Simulation summary

Rb6O2ClBr in Cmmm
functional: r2SCAN
formation energy: -1.51 eV/atom